First-principles data

Formula, Symmetry, System, Method, Remark, E_surf [J m⁻²]
(0 0 1) SrMgZn surface, "P4/nmm, no. 129", 8.0 Å film, HSE03, doubtful: it includes the strain energy of another functional's geometry, 0.4
(11-20) NaGeP surface, "P63mc, no. 186", 10.9 Å film, hybrid DFT (HSE06), -, 0.7
(1 0 0) La2Rh2Au surface, "P4/mbm, no. 127", 3.7 Å film, r2SCAN+D3(BJ), -, 1.3
IrCo3Ni, R3m, "(11-20) surface, 5.1 Å film", BEEF-vdW, doubtful: it includes the strain energy of another functional's geometry, 2.4
(1 0 0) V5Ge surface, "Cmmm, no. 65", 4.1 Å film, SG4, doubtful: it includes the strain energy of another functional's geometry, 2.5
(1 1 0) half-Heusler NbCoGe surface, -, 10.0 Å film, DFT (r2SCAN), -, 2.7
YSi2, P6/mmm, "(10-11) surface, 7.8 Å film", HISS, doubtful: it includes the strain energy of another functional's geometry, 0.6
(1 0 1) W2Co surface, "I4/mcm, no. 140", 5.5 Å film, SevenNet-l3i5 (machine-learned potential), -, 4.2
(1 1 0) CsCl-type RhZn surface, -, 6.3 Å film, BLYP, doubtful: it includes the strain energy of another functional's geometry, 1.3
(1 1 0) Ba2Sr8Mg surface, "C2/m, no. 12", 6.1 Å film, DFT (r2SCAN), -, 0.4
(11-20) NbAu2 surface, "P6/mmm, no. 191", 4.6 Å film, r2SCAN+SOC, -, 1.5
(0 1 0) CdHg4SSe4 surface, "Imm2, no. 44", 8.6 Å film, SevenNet-l3i5 (machine-learned potential), -, 0.2
Y5RhPd4, P4/mmm, "(101) surface, 10.1 Å film", hybrid DFT (HSE06), doubtful: it includes the strain energy of another functional's geometry, 1.4
Ba5Bi2O2, C2/m, "(010) surface, 5.5 Å film", N12, doubtful: it includes the strain energy of another functional's geometry, 0.3
(0 0 1) orthorhombic antiperovskite Ba3GeO surface, -, 14.9 Å film, DFT (r2SCAN), -, 0.5
(0001) Sn2Se3 surface, "R-3c, no. 167", 9.7 Å film, DFT (r2SCAN), -, 0.1